Simulation summary

1. Y2SeO6 (space group I-42m): DFT (PBEsol) volume 13.3 Å³ per atom
2. WRu₄NiAl₂ (space group No. 166): HSEsol theoretical band gap 0.00 eV